DFT results

Within vdW-DF-cx, Zn4CaSr3O8 [Pm] (remark: doubtful: it includes the strain energy of another functional's geometry) is found to have a ΔE_f of -2.4 eV per atom. SnNiCuAg [R-3m] was studied in DFT (PBEsol), where its ΔE_f equals 0.0 eV per atom. Within r2SCAN+D3(BJ)-ATM, aluminium oxide (Al2O3) [P21/c] is found to have a ΔE_f of -3.2 eV per atom. Experiment gives Al2O3 (phase not stated) a formation enthalpy of -3.474 eV/atom (298.15 K). Within PET-MAD-S 1.6 (machine-learned potential), Bi4SSeTe4 [Cm] (remark: doubtful: it includes the strain energy of another functional's geometry) is found to have a ΔE_f of -0.3 eV per atom. Within BLYP, BaLa5Sb6 [C2/m] (remark: doubtful: it includes the strain energy of another functional's geometry) is found to have a ΔE_f of -1.2 eV per atom. Within DFT (PBEsol), Nb4Ta2CN5 [C2/m] is found to have a ΔE_f of -1.2 eV per atom. NiIr3B3 [R-3] was studied in DFT (PBEsol), where its ΔE_f equals -0.2 eV per atom. Within hybrid DFT (HSE06), In3AlGa4As6Sb2 [Cm] (remark: doubtful: it includes the strain energy of another functional's geometry) is found to have a ΔE_f of -0.4 eV per atom.